Q: What does transition-state theory on r²SCAN+rVV10 give for tetrakis(dimethylamido)molybdenum adsorbed on a full inhibitor layer of (dimethylamino)trimethylsilane (bound by SiMe3(NMe2) + H* → SiC3H9* + C2H7N; 2.8 per nm²), less one molecule per cell, on amorphous SiO₂ with 4.1 OH per 100 Å² of surface (1.45 nm² cell, gas at 10 Pa) (remark: not checked against measurements; one patch of a glass that a learned potential made; the slab has a lower form; with estimated vibrations)?
A: The log10 of the equilibrium site occupancy (fraction of sites) by the intact molecule at 250 °C, neglecting reactions is -8.8.